According to r2SCAN+rVV10, orthorhombic URhTlSe3 (space group Cmcm) has a mean Bader atomic volume of thallium of 27.9 Å^3, a mean Bader atomic volume of rhodium of 19.0 Å^3, a mean Bader atomic volume of uranium of 19.2 Å^3 and a mean Bader atomic volume of selenium of 27.1 Å^3.

According to r2SCAN, tetragonal Ru5TaY2B2 (space group P4/mbm) has an electric field gradient (EFG) Vzz at boron nuclei of 0.09 ×10²¹ V/m², an EFG asymmetry (B) of 0.56, a B quadrupolar coupling magnitude of 0.089 MHz and a highest-frequency B NQR line of 0.047 MHz.

At the r2SCAN level, monoclinic HfMgK2S4 (space group P2/m) shows a volume of 23 A^3/atom.

At the r2SCAN level, rhombohedral GaIn4Mg2Ba (space group R-3m) shows a mean Bader effective charge QB of Ba of 1.21 e, a mean Bader effective charge QB of Mg of 1.31 e, a mean Bader effective charge QB of In of -0.89 e and a mean Bader effective charge QB of Ga of -0.26 e.

At the r2SCAN level, Ti2Pd9In (space group P4/mmm) shows a Re(ε) at 633 nm of -4.7 and an imaginary permittivity ε″ at 633 nm of 44.

At the r2SCAN level, tetragonal IrCoFe6 (space group P4/mmm) shows a Re(ε) at 633 nm of -3.7 and an imaginary permittivity ε″ at 633 nm of 23.

According to r2SCAN, tetragonal PdTi3N (space group I4/mcm) has an electric field gradient (EFG) Vzz at nitrogen nuclei of 0.09 ×10²¹ V/m², an EFG asymmetry (N) of 0.00, a N quadrupolar coupling magnitude of 0.042 MHz and a highest-frequency N NQR line of 0.032 MHz.

According to r2SCAN+rVV10, tetragonal Zn2PAt (space group I-42d) has an electron mass m* in the basal (ab) plane of 0.12 mₑ and an effective electron mass in the c direction of 0.14 mₑ.

At the r2SCAN with spin–orbit coupling level, monoclinic C6H6O2S (space group P2_1/c) shows a spin splitting of the valence band of 0.00 meV, a valence-band linear Rashba/Dresselhaus spin-splitting coefficient of 0.00 eV Å, a spin-splitting energy ΔE (CB) of 0.00 meV and a spin-splitting parameter α of the conduction band of 0.00 eV Å.

According to r2SCAN, BaPtZnIn (space group R3m) has a volume of 27 A^3/atom.

At the r2SCAN+rVV10 shifted to the HSE06 gap level, hexagonal ZnCs6S4 (space group P6_3mc) shows a RI (long-wavelength limit) of 1.99, a high-frequency dielectric constant of 3.96, a n(589 nm) of 2.09, a Δn (long-wavelength limit) of 0.007, a birefringence at a wavelength of 589 nm of 0.010 and a threshold energy for direct absorption of 1 per micrometer of 2.85 eV.

At the r2SCAN level, tetragonal AgSmAs2 (space group P4/nmm) shows an imaginary part of the interband dielectric function at 3 eV of 10 and an imaginary part of the interband dielectric function at 5 eV of 8.5.

At the r2SCAN level, tetragonal CuBa2Si2O7 (space group P-42_1m) shows a mean Bader atomic volume of barium of 24.7 Å^3, a mean Bader atomic volume of copper of 12.4 Å^3, a mean Bader atomic volume of silicon of 2.9 Å^3 and a mean Bader atomic volume of oxygen of 16.3 Å^3.

According to r2SCAN, tetragonal Sn2MgLa2 (space group P4/mbm) has a lightness (L*) of 75, a CIELAB a* (+ red, − green) of 2, a colour coordinate b* of 0.00 and a C* of 2.

According to r2SCAN, tetragonal Al2Y4O (space group I4/mmm) has a resistivity × MFP, worst axis of 63.3 ×10⁻¹⁶ Ω m².

At the r2SCAN shifted to the HSE06 gap level, cubic RhBaNaH6 (space group F-43m) shows a threshold energy for direct absorption of 10 per micrometer of 4.86 eV, an optical absorption coefficient for vertical transitions at a wavelength of 589 nm of 0.00 per μm and an ideal solar cell efficiency for a 0.5 μm thick absorber with direct absorption only of 0.0 %.